Computed values

Nb3GaB4 (R-3m) was studied in DFT-r2SCAN, where its crystallographic density D_x equals 7.17 g/cm^3, its energy relative to the most stable decomposition products equals 63 meV per atom, its cohesive energy of the solid equals 6.54 eV atom⁻¹ and its density of states at the Fermi energy equals 0.34 per eV per atom.

Within DFT-HSE06, tetragonal Br4RbTl (I4_1/a, tetragonal) is found to have a computed direct gap E_g^dir of 2.91 eV.

trigonal N3Nb4 (P-3m1, trigonal) was studied in a learned potential, which relaxed it where DFT didn't, where its volume after relaxation with a machine-learning potential only equals 11.87 Å³ per atom, its MLIP formation energy of the MLIP-relaxed structure equals -1.027 eV atom⁻¹ and its distance to the convex hull for the structure optimised solely with a machine-learnt potential equals 140 meV per atom.

tetragonal Cl3Cs2 (P4_2/mnm, tetragonal) was studied in r²SCAN+rVV10, where its volume equals 39.6 Å³ per atom.

Within PBEsol, for the best-conducting or the mean polarisation, hexagonal B3C3Ca (P-62m, hexagonal) (wavelength: 532, thickness: 10) is found to have an energy of the lowest-lying plasmon mode for the most conducting or the mean polarization of 1.81 eV.

Within DFT-r2SCAN, Zr2SiSb3 (P-4m2) is found to have a crystallographic density D_x of 7.18 g/cm^3, an energy relative to the most stable decomposition products of 13 meV per atom, a cohesive energy of the solid of 4.58 eV atom⁻¹ and a density of states at the Fermi energy of 0.27 per eV per atom.

Within r²SCAN, from the optical spectrum, SrHgSn (P63mc) is found to have an ω_p,intra of 1.50 eV.

Within DFT-r2SCAN, tetragonal FeN4 (P4/mmm, tetragonal) is found to have a heat of formation of 0.16 eV atom⁻¹.